1. Si(100)-(2×1), with one Cl on each dimer atom, etch step (*Si)2(*SiCl)GeCl + Cl(g) → Ge-Cl-Si, with the radical bridging the two atoms whose bond has parted (Cl• breaking the Ge-Si dimer bond, from the Ge side; Ge in place of the reacting Si atom), 1.18 nm² cell: RPBE//r2SCAN+rVV10 (remark: not checked against measurements; without the halogen atom's spin-orbit coupling) E_ads before reaction (negative = bound) -0.16 eV
2. α-quartz SiO2(0001) with 9.7 F per nm², etch step (*O)2SiF2 + CH3F(g) → (*O)SiF3 + *OCH3 (CH3F breaking the Si-O back bond), 1.44 nm² cell: HSE06-D3(BJ)//r2SCAN+rVV10 (remark: not checked against measurements) adsorption energy E_ads before reaction (negative = exothermic) -0.16 eV, E_rxn (product minus isolated reactants) 0.54 eV, reaction energy from separated reactants to product at the most favorable site found 0.43 eV
3. otherwise hydrogen-terminated Si(110) surface, reaction Si2H6(g) → SiH3* + SiH3* (dissociative adsorption; SiH3 goes to the Ge atom and SiH3 to the Si atom) at two bonded surface atoms (bare Si and bare Ge), periodic surface cell, 1.25 nm²: HSE06-D3(BJ)//r2SCAN+rVV10 with a ωB97M-V cluster correction (remark: not checked against measurements) E_ads before reaction (negative = bound) -0.54 eV, energy change on going from the separated reactants to the product -2.42 eV
4. H-terminated Ge(100)-(2×1) with one H per dimer atom, reaction Ge-H* + Hf(NEtMe)4 → Ge-Hf(NEtMe)3* + HNEtMe (ligand exchange on a hydrogen-ended surface), periodic surface cell, 1.28 nm²: HSE06-D3(BJ)//r2SCAN+rVV10 (remark: not checked against measurements) E_ads before reaction (negative = bound) -1.04 eV, E(separated products) − E(separated reactants) -0.85 eV, reaction energy from separated reactants to adsorbed products, before desorption -1.20 eV, E_des (product) 0.35 eV